{"formula": "hydroxylated m-HfO2(-111) with terminal and bridging OH coverages of 2.3 and 2.3 nm⁻²", "case": "surface Hf atom (bonded to 6 O, and to N of the adsorbate; 1.8 Å below the adsorbate-free surface's top heavy atom; one of 2 alike) beside the adsorbed product of the step O-H* + Ga(NMe2)3 → O-Ga(NMe2)2* + HNMe2, coverage 0.76 per nm²", "xc": "HSE06 ΔSCF on r²SCAN+rVV10 geometries", "remark": "its lab check passed, but had no case like this; the product may have lower forms; less sure for a transition metal in a compound", "hafnium 4f7/2 core-electron binding energy shift (ΔCEBE) from the same level in the substrate [eV]": 0.11}
{"formula": "TiO2:Lu,F (rutile, 1 Lu_Ti + 1 F_O in 16 f.u.)", "case": "lowest arrangement found, stress-free, space group Cm, the ideal rutile cell's axes a ≤ b", "xc": "LDA", "remark": "the same calculation in PBEsol on the r2SCAN+rVV10 structure missed its lab check; the rutile cell can't hold a distortion that may lower it", "optical dielectric constant ε_opt (E ∥ a)": 6.93, "ε∞ along b": 6.93, "optical-frequency dielectric constant for E ∥ c": 8.23}
{"formula": "dissociation of adsorbed CH3CH(CH3)O into adsorbed CH3CH(CH2)O and H on the Si/Ti-terminated Ti5Si3(0001) surface", "xc": "optB88-vdW//rev-vdW-DF2", "remark": "the same calculation in rev-vdW-DF2 missed its lab check; the program warned about an electronic state; further bonds break past the saddle", "transition-state energy relative to the adsorbed reactant [eV]": 1.05}
{"formula": "SiO2", "case": "recoiling Si atom, α-quartz structure, bonded to 4 O, 180-atom cell at 0 K, kicked about 3° off [11-20], 56° from pointing at a bonded neighbour, on a line that passes 0.3 Å from the Si atom 4.9 Å ahead, one trajectory after a recoil of 35.7 eV", "xc": "RPBE on r²SCAN geometries", "remark": "not checked against measurements", "excess energy of the relaxed damaged cell over the undamaged cell [eV]": 7.13}
{"formula": "m-ZrO2", "case": "Mg substitutional on Zr adjacent to a vacancy on the O sublattice, charge +1, spin 1/2, on the O site with 3 Zr at a mean 2.09 Å, about C1 symmetry, nucleus: Mg with 6 O at 2.06 to 2.19 Å, part of the defect, 2.19 Å from the atom with the most spin", "xc": "DD-PBE0 on HSE06 geometries", "remark": "this charge is never the stable one", "²⁵Mg quadrupolar coupling constant CQ [MHz]": -8.40, "Voronoi atomic spin population ρ [electrons]": -0.003}
{"formula": "OH-covered wurtzite ZnO(0001) with 5.6 bridging OH groups per nm²", "case": "reaction OH* + H2O2 → OOH* + H2O (surface group's replacement), 1.08 nm² cell", "xc": "rev-vdW-DF2//r²SCAN+rVV10", "remark": "not checked against measurements; the polar slab has an unscreened field", "binding energy before reaction (negative if bound) [eV]": -1.47}
{"formula": "amorphous InGaZnO_x (In/Ga/Zn molar ratio 5/1/6)", "case": "O atom (bonded to 4 In; 2.89 Å from the defect) at an O vacancy holding one H (charge +1; as H on metal; the missing O was bonded to 2 In and 2 Zn; nearest metals Zn at 1.7 Å, In at 2.0 Å, In at 2.6 Å, Zn at 2.8 Å and Zn at 3.0 Å)", "xc": "r2SCAN", "remark": "not checked against measurements; a learned potential made the glass; without the cell's charged background, about 0.2 eV higher per unit of positive charge; with the core hole its sign may differ", "initial-state contribution to the O 1s binding energy shift from the average over O atoms in the defect-free film [eV]": 0.07, "initial-state oxygen 1s core-electron binding energy minus that of the same atom without the defect [eV]": -0.09}
{"formula": "interstitial H near the interface of SiO2 on relaxed Si0.5Ge0.5(001)", "case": "8.6 Å into the Si0.5Ge0.5 from interface 1, bonded to 2 Si at charge +1, bonded to 1 Si at charge -1", "xc": "HISS", "remark": "one site in one model; shallow levels aren't counted", "q(EF = E_VBM), Si0.5Ge0.5 [e]": 1, "stable charge state at the CBM of Si0.5Ge0.5 [e]": -1}
{"formula": "surface reaction Ru(CO)5(ads) + O(ads) → Ru(CO)4(ads) + CO2(ads) on Ru(0001)", "xc": "RPBE//rev-vdW-DF2", "remark": "a ligand is bound by another atom than usual; the barrier may be far too high, as the path may not begin at the reactant's lowest pose; the path's real top is probably higher; only an estimate, as no saddle converged", "activation energy Ea (reference: reactants adsorbed separately) [eV]": 1.25}
{"formula": "Si", "case": "Au substitutional adjacent to the Cr interstitial, charge +1, spin 1, about C3v symmetry, nucleus: Si with 4 Si at 2.35 to 2.36 Å, 8.21 Å from the atom with the most spin, mean of 3 alike", "xc": "HSE06", "remark": "may be spin-contaminated", "Voronoi atomic spin population ρ [electrons]": -0.032, "local s-channel spin population (PAW-sphere projection) [electrons]": -0.002, "site-projected net spin of p character (PAW sphere) [electrons]": -0.014, "d-projected spin magnetization within the atom's PAW sphere [electrons]": -0.001}
{"formula": "interstitial O near the interface of amorphous ZrO2 on amorphous Al2O3", "case": "2.6 Å into the amorphous Al2O3 from interface 2, bonded to 2 Al + 1 O at charge +2, bonded to 3 Al at charge -2", "xc": "r2SCAN", "remark": "one site in one model; the defect moves or rebonds away from this site; not converged with the cell's size; its depth differs with its charge; the same calculation in HSE06 missed its lab check", "effective correlation energy U_eff at charge state -1 [eV]": -0.08}
{"formula": "β-Si3N4(0001) with NH2 and NH coverages of 6.0 and 6.0 nm⁻²", "case": "band of the bend of NH bonded to two Si (mixed with the antisymmetric Si-N stretch of NH bonded to two Si; the 2nd highest in wavenumber of 3 such; one mode per cell) at the reacting site before the step N-HfCl3* + NH3 → N-HfCl2(NH2)* + HCl (earlier: HfCl4 binds at N-H and loses Cl as HCl), 1.5 nm² cell", "xc": "rev-vdW-DF2", "remark": "not checked against measurements", "out-of-plane IR intensity per cell [km/mol]": 4.4}
{"formula": "GaN", "case": "Mn substitutional on Ga adjacent to a S substitutional on N, charge 0, spin 5/2, about Cs symmetry, nucleus: Ga with 4 N at 1.91 to 1.97 Å, 3.3 Å from the atom with the most spin", "xc": "r²SCAN on HSE06 geometries", "remark": "the isotropic part lacks core polarization; in a test radical the isotropic part was over 25% off the all-electron value", "Fermi contact term for ⁶⁹Ga [MHz]": 11.4, "Ga-69 dipolar hyperfine constant A_dip (A∥ = A_iso + 2A_dip) [MHz]": 0.80}
{"formula": "hydrogen-terminated germanium (111) with one hydrogen atom on every surface atom", "case": "band of the antisymmetric N-C stretch of CH3 bonded to N (3 modes per cell) at the reacting site after the step Ge-H* + Hf(NMe2)4 → Ge-Hf(NMe2)3* + HNMe2, 1.2 nm² cell", "xc": "rev-vdW-DF2", "remark": "the product may have lower forms", "intensity-weighted band center in the harmonic approximation [cm^-1]": 1144}
{"formula": "fluorinated bixbyite In2O3(111), 3.4 bridge-bonded F per nm²", "case": "recoil ejection of O from the surface, kick 25° from the outward normal at a random open azimuth to the O atom, which has 3 O-In bonds to the surface and lies 0.63 Å below the highest atom, 1.78 nm² cell at 0 K", "xc": "HSE06 on r²SCAN geometries", "remark": "not checked against measurements", "unrelaxed removal energy of neutral O (all atoms fixed) [eV]": 6.05}
{"formula": "amorphous InGaZnO_x (In/Ga/Zn molar ratio 1/4/1)", "case": "Ga atom (neighbours O at 1.82, 1.85, 1.87 and 1.90 Å; nearest metal Zn at 2.98 Å), defect-free, quenched sample 5", "xc": "r2SCAN", "remark": "not checked against measurements; a learned potential made the glass", "initial-state contribution to the Ga 1s binding energy shift from the average over Ga atoms in the defect-free film [eV]": -0.04}
{"formula": "Al-terminated Al3Ti(110) slab with one Sc atom substituted for Al in its uppermost atomic plane", "xc": "RPBE on rescaled rev-vdW-DF2 geometries", "remark": "the same calculation in rev-vdW-DF2 missed its lab check on pure metals", "substitution energy of Sc for Al relative to bulk Sc and bulk Al [eV]": 0.36, "energy of the impurity at this site relative to the same kind of site 5.4 Å deep (negative means more stable here) [eV]": -0.67}
{"formula": "reaction Pt(CH2CHCH2)2* → Pt(CH2CHCH2)* + CH2CHCH2* on Si-terminated PtSi(011) (axes b < a < c) precovered with 5.7 I per nm²", "case": "1.58 nm² cell", "xc": "r²SCAN+rVV10//rev-vdW-DF2", "remark": "the same calculation in rev-vdW-DF2 missed its lab check on clean surfaces' barriers; the surface itself rearranges; the layer rearranges into a higher form than its reference, and a lower one may exist; an adsorbed state may be short-lived", "transition-state energy relative to the adsorbed reactant [eV]": 0.28}
{"formula": "formation of Mo(C6H6)* and C6H6* from Mo(C6H6)2* on (10-11)-oriented hexagonal MoSi2 with a terminating Si layer", "xc": "harmonic transition-state theory on r²SCAN+rVV10//rev-vdW-DF2", "remark": "the same calculation in rev-vdW-DF2 missed its lab check on barriers; DFT didn't follow the whole path", "log10(k1/s⁻¹), forward step, T = 200 °C": 1.4, "log10(k1/s⁻¹), forward step, T = 300 °C": 3.3, "log10(k1/s⁻¹), forward step, T = 400 °C": 4.7, "log10 kb (s⁻¹ per site, unit coverages) at 300 °C": -17.2, "log10 of the reactive sticking probability at 300 °C": -1.8}
{"formula": "amorphous InGaZnO_x (In/Ga/Zn molar ratio 3/2/1)", "case": "In atom (bonded to 6 O; 3.67 Å from the defect) at an O vacancy with one H 2.3 Å away (charge -1; as H on metal; the missing O was bonded to 2 In and 2 Ga; the metals nearest to the vacant site are In at 1.8 Å, Ga at 2.2 Å, In at 2.4 Å, Ga at 2.4 Å and In at 2.8 Å)", "xc": "LAK on r²SCAN geometries", "remark": "such values missed their lab check, which had only other elements; a learned potential made the glass; metals trap two of the electrons, and in HSE06 such forms are almost never as stable as charge +1", "¹¹⁵In NQCC (C_Q) [MHz]": 120}
{"formula": "h-BN", "sg": "P63/mmc", "case": "N-on-B antisite adjacent to a vacancy on the B sublattice, at the measured lattice, charge +1, spin 1, about C2v symmetry, nucleus: N with 3 B at 1.42 to 1.44 Å, 2.91 Å from the atom with the most spin, mean of 2 alike", "xc": "r²SCAN on HSE06 geometries", "remark": "in a test radical the isotropic part was over 25% off the all-electron value", "¹⁴N Fermi contact hyperfine constant [MHz]": 0.81, "dipolar hyperfine coupling T of ¹⁴N (A∥ = A_iso + 2T) [MHz]": 0.71}
{"formula": "first-order saddle point along the gas-phase oxidative-addition pathway from MoI4 + N2H4 to Mo(NH2)2I4", "case": "triplet path, step 2 of 2", "xc": "ωB97X-D3(BJ)", "length of the N-N bond cleaved in the reaction [Å]": 1.94, "Mayer bond order of the N-N bond cleaved in the reaction": 0.50, "r(Mo–N) for the shorter of the bonds formed in the reaction [Å]": 2.03, "bond order from Mayer analysis of the shorter Mo–N bond formed on going from reactants to products": 0.89, "Mo–N bond length (longer bond formed by the reaction) [Å]": 2.18, "Mayer bond order (MBO) of the longer Mo–N bond made in the reaction": 0.59}
{"formula": "bimolecular gas-phase abstraction step GeH3 + ScCl3 → GeH3Cl + ScCl2", "xc": "transition-state theory with Eckart tunneling on PW6B95-D3(BJ)//ωB97X-D3(BJ)", "remark": "not checked against measurements; in ωB97M-V at 300 °C it's limited by the products' separation, so only an upper bound; overstated, as the saddle lies below the reactants", "decadic logarithm of the reaction rate constant in cm³ per molecule per second at 100 °C in the high-pressure limit": -22.2, "decadic logarithm of the reaction rate constant in cm³ per molecule per second at 200 °C in the high-pressure limit": -19.5, "decadic logarithm of the reaction rate constant in cm³ per molecule per second at 300 °C in the high-pressure limit": -17.8, "decadic logarithm of the reaction rate constant in cm³ per molecule per second at 400 °C in the high-pressure limit": -16.6}
{"formula": "amorphous InGaZnO_x (In/Ga/Zn molar ratio 10/1/1)", "case": "In atom (bonded to 6 O at 2.07 to 2.48 Å) (the higher in coupling of 2 such), defect-free, quenched sample 6", "xc": "LAK on r²SCAN geometries", "remark": "such values missed their lab check, which had only other elements; a learned potential made the glass; the sign means little, as η is near 1", "¹¹⁵In NQCC (C_Q) [MHz]": 196}
{"formula": "reactant-side complex (gas-phase ligand exchange, SiH3OCH3 + AlH3 → SiH4 + AlH2(CH3O))", "case": "singlet", "xc": "r²SCAN-D4//ωB97X-D3(BJ)", "remark": "not checked against measurements", "ΔH(298 K) relative to separated reactants [kJ mol⁻¹]": -90.5}
{"formula": "second intermediate state on the reaction path for Sc–O bond rupture by H3PO4 in water-solvated Sc(OH)F(H2O)-OSc(OH)2(H2O) (cluster model for Sc2O3)", "case": "3 further explicit waters, etchant at 1 mol/L, a path on which the metal first binds the new group; at this point: with the bond whole and a new group other than water on the metal", "xc": "ωB97M-V/SMD//B3LYP-D4", "Sc(central)–O(leaving) Wiberg index": 0.47, "IAO atomic charge on the departing O atom [e]": -0.81}
{"formula": "gaseous SnMeBr2", "case": "name: dibromo(methyl)tin", "xc": "binary-encounter-Bethe (BEB) theory on G0W0 levels//ωB97X-D3(BJ)", "remark": "not checked against measurements", "total electron-impact ionization cross section Q_ion(10 eV) [Å²]": 0.168, "total electron-impact ionization cross section Q_ion(12 eV) [Å²]": 1.21, "total electron-impact ionization cross section Q_ion(15 eV) [Å²]": 3.94, "total electron-impact ionization cross section Q_ion(20 eV) [Å²]": 8.13, "total electron-impact ionization cross section Q_ion(30 eV) [Å²]": 13.1, "total electron-impact ionization cross section Q_ion(50 eV) [Å²]": 16.1}
{"formula": "oxygen vacancy near the Al2SiO5/GaN(0001) interface", "case": "1.1 Å into the amorphous Al2SiO5 from interface 2, the N face, (000-1), of GaN against Al2SiO5, total charge 0, reaction: among the atoms of the O vacancy + H2, a step that breaks Al-Si and H-H and forms Al-H, Al-H, Al-H, O-Si and Si-H", "xc": "r²SCAN + harmonic transition-state theory", "remark": "one path at one site in one model; a more direct path may be much lower; only H's modes are counted, with one too many at the saddle; no tunnelling; not checked against measurements", "forward H/D kinetic isotope effect at 125 °C": 1.0, "forward H/D kinetic isotope effect at 400 °C": 1.2, "ratio of reverse rate constants for H and D, kr(H)/kr(D), at 125 °C": 1.0, "ratio of reverse rate constants for H and D, kr(H)/kr(D), at 400 °C": 0.9}
{"formula": "gas-phase reaction SiBr3I + HI → SiBr2I2 + HBr", "xc": "transition-state theory with Eckart tunneling on PW6B95-D3(BJ)//ωB97X-D3(BJ)", "remark": "the same calculation in ωB97M-V missed its lab check on rates", "decadic logarithm of the reaction rate constant in cm³ per molecule per second at 100 °C in the high-pressure limit": -35.8, "decadic logarithm of the reaction rate constant in cm³ per molecule per second at 200 °C in the high-pressure limit": -31.0, "decadic logarithm of the reaction rate constant in cm³ per molecule per second at 300 °C in the high-pressure limit": -27.8, "decadic logarithm of the reaction rate constant in cm³ per molecule per second at 400 °C in the high-pressure limit": -25.5}
{"formula": "OsSi", "sg": "Pm-3m", "case": "free-standing 2.91 nm thick (110) film, 14 atomic layers, 300 K, current along [1-10]", "xc": "RPBE on rescaled r²SCAN geometries", "remark": "not checked against measurements", "ballistic conductance per unit width at E − EF = -0.2 eV [G₀/nm]": 19.6, "ballistic conductance per unit width at E − EF = -0.1 eV [G₀/nm]": 17.7, "ballistic conductance per unit width at E − EF = +0.1 eV [G₀/nm]": 14.8, "ballistic conductance per unit width at E − EF = +0.2 eV [G₀/nm]": 14.8}
{"formula": "amorphous InGaZnO_x (In/Ga/Zn molar ratio 2/1/1)", "case": "Ga atom (bonded to 5 O; 3.05 Å from the defect) at two interstitial H from a split H2 (charge 0; as one H on metal and a hydroxyl; the metals nearest to either H are In at 1.7 Å, Zn at 2.5 Å, Ga at 2.6 Å, In at 2.6 Å and Ga at 3.0 Å)", "xc": "LAK on r²SCAN geometries", "remark": "such values missed their lab check; a learned potential made the glass; the structure isn't a minimum in HSE06", "⁷¹Ga NMR quadrupolar coupling parameter C_Q [MHz]": -16.5}
{"formula": "Hf0.5Zr0.5O2 with the monoclinic P21/c structure and dual cation substitution by Sc (12.5%) and Mo (6.25%)", "case": "stress-free, one quasi-random Hf13Zr13Sc4Mo2O64 cell", "xc": "r2SCAN", "remark": "not checked against measurements", "calculated E_gap (counting any defect levels) [eV]": 1.98}